{"formula": "α-gadolinium molybdate", "xc": "HSE", "computed bandgap energy [eV]": 4.7}
{"formula": "Ag₂MgS₄Sn", "sg": "P-42m, #111", "xc": "r²SCAN", "E_form [eV/atom]": -0.7}